## conversion of adsorbed CH$_{3}$CH$_{2}$C(C)O and adsorbed oxygen into adsorbed CH$_{3}$CHC(C)O and adsorbed OH on Ru(10-15)
rev-vdW-DF2 results
C-H distance in the transition state (breaking bond): 1.44 Å
H-O distance in the transition state (forming bond): 1.21 Å
magnitude of the transition state's imaginary frequency (rigid slab): 1363 cm-1
net Bader charge on the adsorbate in the transition state: -1.48 e
zero-point correction to the forward barrier: -0.14 eV

## the reaction Ir(cod)(Cp)* → Ir(cyclo[CCHCHCHCH])(cod)* + H* on Ir(211), cod: 1,5-cyclooctadiene
rev-vdW-DF2 results
C-H distance in the transition state (breaking bond): 1.39 Å
magnitude of the transition state's imaginary frequency (rigid slab): 350 cm-1
net Bader charge on the adsorbate in the transition state: 0.08 e
zero-point correction to the forward barrier: -0.14 eV

## reaction MoH2Cp2* → MoH2(cyclo[CCHCHCHCH])(Cp)* + H* on Si-terminated hexagonal MoSi2(10-11)
rev-vdW-DF2 results
C-H distance in the transition state (breaking bond): 1.42 Å
magnitude of the transition state's imaginary frequency (rigid slab): 952 cm-1
net Bader charge on the adsorbate in the transition state: -0.60 e
zero-point correction to the forward barrier: -0.19 eV

## elementary step CH$_{3}$CO* + * → CH$_{2}$CO* + H* on CoSi$_{2}$(111) with Si termination
rev-vdW-DF2 results
C-H distance in the transition state (breaking bond): 1.68 Å
magnitude of the transition state's imaginary frequency (rigid slab): 1046 cm-1
net Bader charge on the adsorbate in the transition state: -1.24 e
zero-point correction to the forward barrier: -0.17 eV

## reaction N(CH$_{3}$)$_{2}$(a) → CH$_{3}$NCH$_{2}$(a) + H(a) on IrSi(011), Si termination, b < a < c axis convention
rev-vdW-DF2 results
C-H distance in the transition state (breaking bond): 1.67 Å
magnitude of the transition state's imaginary frequency (rigid slab): 648 cm-1
net Bader charge on the adsorbate in the transition state: -0.73 e
zero-point correction to the forward barrier: -0.13 eV

## conversion of adsorbed CH$_{2}$CHCCH$_{2}$ and adsorbed oxygen into adsorbed CH$_{2}$CCHCH and adsorbed OH on Rh(111)
rev-vdW-DF2 results
C-H distance in the transition state (breaking bond): 1.42 Å
H-O distance in the transition state (forming bond): 1.31 Å
magnitude of the transition state's imaginary frequency (rigid slab): 1642 cm-1
net Bader charge on the adsorbate in the transition state: -1.00 e
zero-point correction to the forward barrier: -0.18 eV

## decomposition of surface-bound CH$_{3}$NHC to surface-bound CH$_{2}$NHC and hydrogen adatom on Ni(111)
rev-vdW-DF2 results
C-H distance in the transition state (breaking bond): 1.62 Å
magnitude of the transition state's imaginary frequency (rigid slab): 870 cm-1
net Bader charge on the adsorbate in the transition state: -0.37 e
zero-point correction to the forward barrier: -0.18 eV

## C$_{2}$H$_{2}$* → CHC* + H* on the Ni/Si-terminated NiSi(010) surface (lattice parameters b < a < c)
rev-vdW-DF2 results
C-H distance in the transition state (breaking bond): 1.59 Å
magnitude of the transition state's imaginary frequency (rigid slab): 974 cm-1
net Bader charge on the adsorbate in the transition state: -1.66 e
zero-point correction to the forward barrier: -0.19 eV